Simulation summary

According to r2SCAN+D4, the (11-20) surface of wurtzite MgTe (P63mc) (9.2 Å film) (remark: doubtful: it includes the strain energy of another functional's geometry) has a γ_surf of 0.41 J m⁻².
According to GGA-PBE, the (10-10) surface of NiZnSn2 (P-3m1) (11.0 Å film) has a γ_surf of 0.74 J m⁻².
At the PET-OMat-S (machine-learned potential) level, the (101̄0) face of tantalum molybdenum nitride TaMoN₂ (P3̄m1, no. 164) (4.9 Å thick layer) shows a γ_surf of 1.73 J m⁻².
According to GGA-PBEsol, the (112̄0) face of lanthanum yttrium lutetium oxide La₂YLuO₆ (P3m1, no. 156) (7.5 Å thick layer) has a γ_surf of 1.13 J m⁻².
At the PBE+D4 level, the (112̄0) face of indium gallium nitride InGaN₂ (P3m1, no. 156) (5.0 Å thick layer) (remark: doubtful: it includes the strain energy of another functional's geometry) shows a γ_surf of 1.72 J m⁻².
According to MACE-MPA-0 (machine-learned potential), the (110) face of B11 TiAg (6.1 Å thick layer) has a γ_surf of 1.34 J m⁻².
According to GGA-PBEsol, the (100) face of manganese phosphide MnP (Pnma, no. 62) (7.7 Å thick layer) has a γ_surf of 2.91 J m⁻².
According to DFT-LDA, the (100) face of D0a TaNi₃ (8.5 Å thick layer) (remark: doubtful: it includes the strain energy of another functional's geometry) has a γ_surf of 2.72 J m⁻².
At the PW91 level, the (111) face of Au₃Cu intermetallic (Pm3̄m, no. 221) (4.6 Å thick layer) (remark: doubtful: it includes the strain energy of another functional's geometry) shows a γ_surf of 0.65 J m⁻².
At the MACE-MPA-0 (machine-learned potential) level, the (100) face of titanium tantalum cobalt silicide TiTaCo₂Si₂ (Pmn2₁, no. 31) (7.3 Å thick layer) shows a γ_surf of 2.82 J m⁻².
According to PBE+D3(BJ), the (11-20) surface of GaAlNP (R3m) (3.5 Å film) (remark: doubtful: it includes the strain energy of another functional's geometry) has a γ_surf of 0.70 J m⁻².
According to r2SCAN meta-GGA, the (101) surface of Bi2O2Se (I4/mmm) (11.1 Å film) has a γ_surf of 0.45 J m⁻².
At the GGA-PBEsol level, the (010) surface of NbRu3Al2 (Cmmm) (12.7 Å film) shows a γ_surf of 2.41 J m⁻².
At the PET-OMAD-S (machine-learned potential) level, the (101̄0) face of Hf₃CN₂ (P6₃22, no. 182) (9.4 Å thick layer) shows a γ_surf of 2.92 J m⁻².
According to GGA-PBEsol, the (100) surface of WMoN2 (Pnnm) (9.8 Å film) (remark: doubtful: it includes the strain energy of another functional's geometry) has a γ_surf of 2.46 J m⁻².
At the DFT-LDA level, the (101̄0) face of Ti₃CN₂ (P3̄m1, no. 164) (7.9 Å thick layer) (remark: doubtful: it includes the strain energy of another functional's geometry) shows a γ_surf of 3.51 J m⁻².
According to PET-MAD-S 1.6 (machine-learned potential), the (110) surface of Ti2GaAl (Pmmm) (6.9 Å film) has a γ_surf of 1.84 J m⁻².
According to GGA-PBEsol, the (100) surface of Ni2InBi (Pmn21) (4.0 Å film) has a γ_surf of 0.88 J m⁻².
At the GGA-PBE level, the (112̄0) face of Au₂AgPd intermetallic (P6̄m2, no. 187) (8.7 Å thick layer) shows a γ_surf of 1.06 J m⁻².
At the GGA-PBE level, the (0001) surface of Mn3Sn (P63/mmc) (4.3 Å film) shows a γ_surf of 1.39 J m⁻².
At the MACE-MPA-0+D3(BJ) (machine-learned potential) level, the (010) face of GeSiO₄ (Cmmm, no. 65) (6.1 Å thick layer) shows a γ_surf of 1.21 J m⁻².
According to r2SCAN meta-GGA, the (110) face of CoFe intermetallic (Pm3̄m, no. 221) (5.9 Å thick layer) (remark: doubtful: it includes the strain energy of another functional's geometry) has a γ_surf of 2.70 J m⁻².
At the PET-OMat-S (machine-learned potential) level, the (112̄0) face of yttrium scandium silicide Y₂Sc₂Si₃ (P6̄m2, no. 187) (7.1 Å thick layer) shows a γ_surf of 0.97 J m⁻².
According to GGA-PBEsol, the (100) face of AgCuAl intermetallic (C2/m, no. 12) (13.1 Å thick layer) has a γ_surf of 1.26 J m⁻².